First-principles data

## Ir (space group Fm-3m), Ir vacancy
DFT (r2SCAN) results
remark: this method missed its lab check on diffusion in compounds, but not in pure metals
migration barrier: 2.68 eV
activation energy of diffusion, formation plus migration: 4.31 eV